trigonal BaTaNbO6 (space group P-3, No. 147) / r2SCANh / static permittivity: 15.9